Computed values

When a F–Be defect pair (Fᵢ–Be_Ga) in wurtzite GaN (charge -1, spin 1/2, about Cs symmetry, nucleus: Ga with 4 N at 1.92 to 1.96 Å, 1.92 Å from the atom with the most spin, mean of 2 alike) is calculated with PBEsol on HSE06 geometries (remark: the isotropic part lacks core polarization), the isotropic ⁶⁹Ga hyperfine coupling a is -40.1 MHz and the axial ⁶⁹Ga hyperfine coupling b (A∥ = a + 2b) is 0.90 MHz.
When an oxygen divacancy (VO–VO) in β-Ga₂O₃ (charge +1, spin 1/2, on the O site with 3 Ga at a mean 1.91 Å and the O site with 3 Ga at a mean 1.87 Å, about C1 symmetry, nucleus: Ga with 5 O at 1.90 to 2.03 Å, 3.42 Å from the atom with the most spin) is calculated with DD-PBE0 on HSE06 geometries (remark: this charge is never the stable one; the isotropic part lacks core polarization), the isotropic ⁶⁹Ga hyperfine coupling a is 44.6 MHz and the axial ⁶⁹Ga hyperfine coupling b (A∥ = a + 2b) is 4.81 MHz.
We ran DFT-HSE06 on Zr substituting for Ga (ZrGa) in zinc-blende GaAs (space group F-43m) (charge 0, spin 1/2, about D2 symmetry, nucleus: Ga with 4 As at 2.44 to 2.45 Å, 8.04 Å from the atom with the most spin, mean of 4 alike) (remark: the isotropic part lacks core polarization) and found that its isotropic ⁶⁹Ga hyperfine coupling a is 5.68 MHz and its axial ⁶⁹Ga hyperfine coupling b (A∥ = a + 2b) is 0.23 MHz.
We ran r²SCAN on HSE06 geometries on a N–Ga defect pair (NO–GaSn) in rutile SnO₂ (space group P4₂/mnm) (charge -1, spin 1/2, about C2v symmetry, nucleus: Ga with 5 O at 1.98 to 2.04 Å and 1 N at 2.03 Å, part of the defect, 2.03 Å from the atom with the most spin) (remark: the isotropic part lacks core polarization; in a test radical the isotropic part was over 25% off the all-electron value) and found that its isotropic ⁶⁹Ga hyperfine coupling a is -101 MHz and its axial ⁶⁹Ga hyperfine coupling b (A∥ = a + 2b) is -1.72 MHz.